DFT-r2SCAN run on orthorhombic lithium niobate in Pbcm, No. 57 finished: mean Bader basin volume (Li) = 3.3 Å³, mean Bader basin volume (Nb) = 9.0 Å³, mean Bader basin volume (O) = 13.6 Å³
DFT-r2SCAN run on trigonal Cu2ScInO4 in P-3m1, No. 164 finished: mean Bader basin volume (Cu) = 16.8 Å³, mean Bader basin volume (Sc) = 8.6 Å³, mean Bader basin volume (In) = 11.5 Å³, mean Bader basin volume (O) = 13.0 Å³
r2SCAN+rVV10 run on monoclinic Na3Ce2YSe6 in C2/m, No. 12 finished: mean Bader basin volume (Na) = 9.7 Å³, mean Bader basin volume (Ce) = 21.0 Å³, mean Bader basin volume (Y) = 15.3 Å³, mean Bader basin volume (Se) = 38.9 Å³
r2SCAN+U run on Na6Co(SO4)4·4H2O in P-1 finished: mean Bader basin volume (Na) = 8.6 Å³, mean Bader basin volume (Co) = 9.4 Å³, mean Bader basin volume (H) = 1.7 Å³, mean Bader basin volume (S) = 3.4 Å³, mean Bader basin volume (O) = 16.3 Å³
DFT-r2SCAN run on triclinic NiIrSe6 in P-1, No. 2 finished: mean Bader basin volume (Ni) = 14.8 Å³, mean Bader basin volume (Ir) = 17.0 Å³, mean Bader basin volume (Se) = 25.4 Å³
DFT-r2SCAN run on tetragonal LiVPt6 in P4/mmm, No. 123 finished: mean Bader basin volume (Li) = 3.0 Å³, mean Bader basin volume (V) = 8.8 Å³, mean Bader basin volume (Pt) = 17.3 Å³
DFT-r2SCAN run on tetragonal LaCu2SbAs in P4/nmm, No. 129 finished: mean Bader basin volume (La) = 22.4 Å³, mean Bader basin volume (Cu) = 14.7 Å³, mean Bader basin volume (Sb) = 28.4 Å³, mean Bader basin volume (As) = 21.3 Å³
r2SCAN+rVV10 run on monoclinic Hg2Br3F in C2/m, No. 12 finished: mean Bader basin volume (Hg) = 21.9 Å³, mean Bader basin volume (Br) = 35.2 Å³, mean Bader basin volume (F) = 15.7 Å³